DFT results

r2SCAN meta-GGA predicts that orthorhombic Na$_2$GeWN$_4$ (Pmn2$_1$, orthorhombic) has a crystal density of 5.27 g/cc, an energy relative to competing phases of 19 meV atom⁻¹ and a cohesive energy of 4.62 eV/atom.

r2SCAN meta-GGA predicts that tetragonal BaIr$_2$BP (P4/nmm, tetragonal) has a crystal density of 10.01 g/cc, an energy relative to competing phases of -3 meV atom⁻¹, a cohesive energy of 5.97 eV/atom and a total DOS at the Fermi energy of 0.42 per eV per atom.

r2SCAN meta-GGA gives CsLaO2 (P63/mmc) a crystal density of 5.96 g/cc, an energy relative to competing phases of -75 meV atom⁻¹ and a cohesive energy of 5.37 eV/atom.

r2SCAN+rVV10 gives tetragonal RbCuBr$_2$ (rubidium copper bromide) (P4$_2$/m, tetragonal) a crystal density of 3.27 g/cc, an energy relative to competing phases of 61 meV atom⁻¹ and a cohesive energy of 3.09 eV/atom.

r2SCAN meta-GGA predicts that rhombohedral Ti$_3$B$_4$H (R-3m, rhombohedral) has a crystal density of 4.45 g/cc, an energy relative to competing phases of 25 meV atom⁻¹, a cohesive energy of 6.07 eV/atom and a total DOS at the Fermi energy of 0.49 per eV per atom.

r2SCAN meta-GGA predicts that LiPtO2 (C2/m) has a crystal density of 9.14 g/cc and a cohesive energy of 4.23 eV/atom.

r2SCAN meta-GGA gives hexagonal CsTaTe3 (P6_3/mmc, hexagonal) a crystal density of 6.19 g/cc, a cohesive energy of 3.84 eV/atom and a total DOS at the Fermi energy of 0.35 per eV per atom.

r2SCAN meta-GGA predicts that monoclinic RaBaN$_2$H$_2$ (P2$_1$/m, monoclinic) has a crystal density of 5.83 g/cc, an energy relative to competing phases of 7 meV atom⁻¹ and a cohesive energy of 3.62 eV/atom.